## orthorhombic Y-Cu-Al-In compound Y3Cu3AlIn2 (Amm2, no. 38)
HSE06 hybrid DFT results
remark: doubtful: it includes the strain energy of another functional's geometry
mixing energy relative to YCuIn and YCuAl in the P-62m structure: 2.025 meV/atom